DFT results

At the PBEsol+DMFT level, a (110) film of Fe4Ir (about 9 Å thick ({310} on the underlying cubic axes), with Mn for the outermost Fe) shows a calculated bandgap energy of 0.00 eV.

At the HSE06 hybrid DFT level, orthorhombic Au3Ba6Sb2As [Immm, orthorhombic] shows a calculated bandgap energy of 0.93 eV.